| compound | case | theory | remark | result |
|---|---|---|---|---|
| hydroxylated (-111) surface of monoclinic ZrO2, with 4.5 bridging OH groups per nm² | reaction O-H* + Mo(PhEt)2 → O-Mo(PhEt)(PhEt·H)* (Mo(PhEt)2 = bis(ethylbenzene)molybdenum), 1.33 nm² cell | r2SCAN+rVV10 | - | H–C bond length of the newly formed bond in the product 1.09 Å; Mo–O bond length of the newly formed bond in the product 2.09 Å |
| β-Si3N4(0001) with mixed OH/NH termination (6.0 and 6.0 groups per nm², respectively) | reaction Ru(PhEt)(Et-chd) → RuC8H12(H)* + C8H10* (addition of the surface's N-H to its Et-chd ligand and its Ru, with what it took from the surface in brackets, in which further bonds part too; Ru(PhEt)(Et-chd) = (1-ethyl-1,4-cyclohexadiene)(ethylbenzene)ruthenium), 1.50 nm² cell | r2SCAN+rVV10 | other bonds change too; the path runs on past a lower product; the slab has a lower form | H–C bond length of the newly formed bond in the product 1.09 Å; Ru–N bond length of the newly formed bond in the product 2.43 Å |
| amorphous Si2N2O (1.7 NH2/nm², 3.4 OH/nm², 3.4 NH/nm²) | reaction O-H* + Ru(tmm)(CO)3 → O-Ru(CO)3(tmm·H)* (Ru(tmm)(CO)3 = tricarbonyl(trimethylenemethane)ruthenium), 1.18 nm² cell | r2SCAN+rVV10 | its edge-sharing tetrahedra may be unusually reactive; one patch of a glass that a learned potential made; the slab has a lower form | H–C bond length of the newly formed bond in the product 1.09 Å; Ru–O bond length of the newly formed bond in the product 2.10 Å |
| amorphous HfO2 with 6.7 OH per nm² | reaction O-H* + Ru(tmm)(CO)3 → O-Ru(CO)3(tmm·H)* (Ru(tmm)(CO)3 = tricarbonyl(trimethylenemethane)ruthenium), 1.19 nm² cell | r2SCAN+rVV10 | one patch of a glass that a learned potential made | H–C bond length of the newly formed bond in the product 1.09 Å; Ru–O bond length of the newly formed bond in the product 2.10 Å |
| amorphous Al2O3 with 7.2 OH per nm² | reaction O-H* + Ru(dmbd)(CO)3 → O-Ru(CO)3(dmbd·H)* (Ru(dmbd)(CO)3 = tricarbonyl(2,3-dimethylbutadiene)ruthenium), 1.11 nm² cell | r2SCAN+rVV10 | one patch of a glass that a learned potential made; the slab has a lower form | H–C bond length of the newly formed bond in the product 1.08 Å; Ru–O bond length of the newly formed bond in the product 2.05 Å |
| 4H-SiC(000-1) that is otherwise covered with H | reaction H2(g) + Cl* → H* + HCl(g) (exchange with a surface group; the two bonds swap partners) at a surface C atom, a neighbouring C bears H, 0.98 nm² cell | r2SCAN+rVV10 | - | length of the newly formed H-C bond in the product 1.10 Å |
| methylated amorphous SiO2 (a model of SiOCH), with 2.8 Si-CH3 and 1.4 OH per nm², carrying the product of Ru(chd)(CO)3 → Ru(chd)(CO)2* + CO | reaction Ru(chd)(CO)2* + H2 → RuH(CO)2(chd·H)* (and then RuC8H10O2 leaves to the gas), 1.45 nm² cell | r2SCAN+rVV10 | one patch of a glass that a learned potential made; the slab may have a lower form | H–C bond length of the newly formed bond in the product 1.17 Å; Ru–H bond length of the newly formed bond in the product 1.62 Å |
| Cu2O(100) with 5.6 bridging OH per nm² (a model of copper's native oxide) | reaction O-H* + Ru(tmm)(CO)3 → O-Ru(CO)3(tmm·H)* (Ru(tmm)(CO)3 = tricarbonyl(trimethylenemethane)ruthenium), 1.43 nm² cell | r2SCAN+rVV10 | - | H–C bond length of the newly formed bond in the product 1.09 Å; Ru–O bond length of the newly formed bond in the product 2.14 Å |